compound, system, method, remark, transition-state energy relative to the isolated neutral dangling bond and gas-phase HCl [eV]
Si dangling bond back-bonded to three Si atoms near the HfSiO4/Si(001) interface, "0.6 Å into the Si from interface 1, the upper (001) face of Si against HfSiO4, total charge 0, reaction: among the atoms of Si• + HCl, a step that breaks Cl-H and forms Si-H", r2SCAN, one path at one site in one model; a more direct path may be much lower; not checked against measurements, 0.52